According to DFT (r2SCAN), cubic ScNiSn [F4̄3m, no. 216] has a lattice parameter a of 6.133 Å, a theoretical density of 6.403 g cm⁻³ and an average nearest-neighbor distance of 2.656 Å.
According to hybrid DFT (HSE06), trigonal ZrTiO₂ [P321, no. 150] has a ΔHf of -2.70 eV/atom.
At the DFT-LDA level, trigonal WHf₂S₅Te [P3m1, no. 156] shows a N(E) within ~0.2 eV of EF of 0.550 states/eV per atom.
According to DFT (r2SCAN), cubic GdFe₂ [F4̄3m, no. 216] (remark: doubtful) has a softest optical mode frequency at q = 0 (negative if unstable) of 125.5 cm⁻¹.